DFT results

We ran PBE0-D3(BJ)//ωB97X-D3(BJ) on gaseous RuMe(CO)⁻ (triplet, anion of: carbonyl(methyl)ruthenium) (remark: a ground state's spin is unsure) and found that its electronic energy of the singlet relative to the triplet is 0.20 eV. When gaseous OsF5⁺ (triplet, cation of: osmium pentafluoride) is calculated with r²SCAN-D4//ωB97X-D3(BJ) (remark: the singlet is spin-contaminated, so the true gap is probably about twice this), the electronic energy of the singlet relative to the triplet is 0.30 eV. When gaseous Mn(CO)4⁻ (triplet, anion of: tetracarbonylmanganese) is calculated with ωB97M-V//ωB97X-D3(BJ) (remark: the singlet is spin-contaminated, so the true gap is probably about twice this), the electronic energy of the singlet relative to the triplet is 0.18 eV. We ran B2GP-PLYP-D3(BJ)//ωB97X-D3(BJ) on gaseous NbFCl2 (name: dichlorofluoroniobium) (remark: the singlet is spin-contaminated, so the true gap may differ much) and found that its electronic energy of the singlet relative to the triplet is 0.21 eV. We ran ωB97M-V//ωB97X-D3(BJ) on gaseous Co(allyl) (name: (allyl)cobalt) (remark: the singlet is spin-contaminated, so the true gap is probably about twice this) and found that its electronic energy of the singlet relative to the triplet is 0.49 eV. We ran B2GP-PLYP-D3(BJ)//ωB97X-D3(BJ) on gaseous RhS⁻ (triplet, anion of: rhodium monosulfide) (remark: the singlet is spin-contaminated, so the true gap is probably about twice this) and found that its electronic energy of the singlet relative to the triplet is 0.13 eV. We ran ωB97M-V//ωB97X-D3(BJ) on gaseous ZrCl2I⁻ (triplet, anion of: dichloroiodozirconium) (remark: the singlet is spin-contaminated, so the true gap may differ much; a ground state's spin is unsure) and found that its electronic energy of the singlet relative to the triplet is 0.06 eV. We ran ωB97M-V//ωB97X-D3(BJ) on gaseous ReCl4⁺ (triplet, cation of: rhenium tetrachloride) (remark: the singlet is spin-contaminated, so the true gap is probably about twice this) and found that its electronic energy of the singlet relative to the triplet is 0.27 eV.